Computed values

Within PBEsol at r²SCAN's lattice, a germanium–phosphorus defect pair (GeSi–PSi) in 4H-SiC (polytype 4H, total charge Q = +1, local symmetry Cs) is found to have a mean distance from P to 4 C neighbours (for the defect's P) of 1.815 Å.